First-principles data

crystal	space group	case	method	remark	result	experiment
rhombohedral LuCsTe₂	R3̄m	-	DFT (PBEsol)	-	cell volume per atom 36.6 Å^3/atom	-
rhombohedral Mg₂SrTeO₆	R3̄	at p = 5 GPa	DFT (r2SCAN)	-	min. optical phonon freq. at Γ (imag. as negative) 103.2 cm-1; direction-averaged optical dielectric constant 3.177; directionally averaged long-wavelength refractive index 1.782; birefringence n∥ − n⊥ relative to the optic axis 0.043	-
rhombohedral BiGaZn₂O₆	R3	-	AM05	doubtful: the gap is so narrow that the bands may be inverted	hole effective mass (harmonic mean over directions) 2.324 m₀	-
orthorhombic Si₅C₃Sn₂	Imm2	-	optB88-vdW	-	electronic DOS in a window of about ±0.4 eV centered on the Fermi energy 0.251 states/eV per atom	-
monoclinic AlNaSe₂	C2/c	-	DFT (PBEsol)	-	min. optical phonon freq. at Γ (imag. as negative) 65.41 cm-1	-
tetragonal vanadyl phosphate	P4/nmm	-	r2SCAN+D3(BJ)	doubtful: two programs disagree under rVV10	min. optical phonon freq. at Γ (imag. as negative) -29.11 cm-1	-
monoclinic HgCu₂GeSe₃Te	Cm	-	DFT (LDA)	-	cell volume per atom 24.1 Å^3/atom	-
rhombohedral ZnCdLi₂As₂	R3m	-	DFT (LDA)	-	bulk modulus B0 61 GPa	-
Ga3As3Te4Se2	P-1	-	DFT (LDA)	-	E_form -0.11 eV/atom	-
zinc-blende beryllium selenide	F4̄3m	-	DFT (PBEsol)	-	direction-averaged lattice contribution to the thermal conductivity at 300 K 110.4 W m-1 K-1; directionally averaged lattice thermal conductivity at 300 K without isotope scattering 270.6 W m-1 K-1	-
cubic CuNiYMg	F4̄3m	-	DFT (PBEsol)	-	elastic constant C44 29.00 GPa; direction-averaged ωp 5.537 eV; ρ0λ averaged over transport directions 9.451 10⁻¹⁶ Ω m²; VRH Poisson's ratio 0.348; longitudinal wave velocity of the polycrystalline aggregate 4.624 km/s; transverse wave speed cT in a polycrystalline solid 2.233 km/s	-
monoclinic GaAl₃Ca₄O₁₀	C2/m	-	DFT (r2SCAN)	-	cell volume per atom 11.7 Å^3/atom	-
rhombohedral TaVZr₂	R3̄m	-	v2-sregTM	not the ground state	electronic DOS in a window of about ±0.4 eV centered on the Fermi energy 1.518 states/eV per atom; maximum spin magnetic moment on a single atom 1.723 μ_B	-
hexagonal Al₃RhMg₂	P6₃/mmc	-	HISS+SOC	-	electronic DOS in a window of about ±0.4 eV centered on the Fermi energy 0.301 states/eV per atom	-
WTe2	R3m	-	DD-r2SCANH+SOC	-	computed E_gap 1.03 eV	WTe2 (1T', 6-layer polytype): band gap = 0.06 eV (quantum spin Hall monolayer on bilayer graphene/6H-SiC, scanning tunneling spectroscopy)
monoclinic Zn₃Si₂GeP₆	C2	-	hybrid DFT (HSE06)	-	Γ-point frequency of the computational cell's topmost phonon branch 502.1 cm-1; ΔE_mix vs. P4̄m2 ZnGeP₂ and P4̄m2 ZnSiP₂ -0.616 meV per atom	-
hexagonal Ti₃Zr₃Si₂P	P6̄2m	-	PBEsol+DMFT	-	largest long-lived d-shell local moment in the paramagnetic state 0.000 μ_B; largest instantaneous d-shell moment m_inst 1.627 μ_B; mass enhancement factor 1.096	-
trigonal Pd₂HfP₂	P3̄m1	-	hybrid DFT (HSE06)	-	electronic DOS in a window of about ±0.2 eV centered on the Fermi energy 0.521 states/eV per atom	-
orthorhombic ordered Si₀.₅Sn₀.₅	Pmna	-	hybrid DFT (HSE06)	-	cell volume per atom 26.5 Å^3/atom	-
tetragonal NiCuSrP₂	I4̄m2	-	rMS-RPBEl	-	electronic DOS in a window of about ±0.2 eV centered on the Fermi energy 0.308 states/eV per atom	-
tetragonal AgFr₂SbBr₂Cl₄	I4/mmm	-	DFT (PBEsol)	-	εs 13.5	-
In4Al2AsPSb4	C2	-	DFT (PBEsol)	without LO-TO splitting	maximum zone-center phonon frequency (no LO-TO splitting) 337 cm-1	-
orthorhombic AgZnSc₄Mg₄	Cmmm	-	DFT (r2SCAN)	-	electronic DOS in a window of about ±0.2 eV centered on the Fermi energy 0.896 states/eV per atom	-
monoclinic Al₄NP₃	Cm	-	PET-OMat-S (machine-learned potential)	-	Voigt–Reuss–Hill shear modulus 52.63 GPa; modulus of elasticity (Hill average) 132.9 GPa; Γ-point frequency of the computational cell's topmost phonon branch 615.6 cm-1; VRH Poisson's ratio 0.263; estimated Vickers hardness (empirical correlation) 7.947 GPa; longitudinal wave velocity of the polycrystalline aggregate 8.080 km/s	-